monoclinic ZrO₂ (P2₁/c), Ti–vacancy defect pair (Ti_Zr–Vac_O), charge -1, spin 1/2, on the O site with 3 Zr at a mean 2.09 Å, about C1 symmetry, nucleus: Zr with 6 O at 2.04 to 2.29 Å, 3.85 Å from the atom with the most spin by PBEsol on HSE06 geometries (remark: not checked against measurements; the sign means little, as η is near 1) -> quadrupole coupling eQVzz/h of ⁹¹Zr 39.5 MHz
HfZrO4 (Pc), F on O's site next to Sc on Hf's site, polar orthorhombic phase, Hf and Zr in alternate (001) planes, charge -1, spin 1/2, on the O site with 2 Hf and 1 Zr at a mean 2.11 Å, about C1 symmetry, nucleus: Zr with 6 O at 2.08 to 2.27 Å and 1 F at 2.34 Å, with the most spin by HSE06 (remark: not checked against measurements; the sign means little, as η is near 1) -> quadrupole coupling eQVzz/h of ⁹¹Zr -40.3 MHz, field-gradient asymmetry η 0.96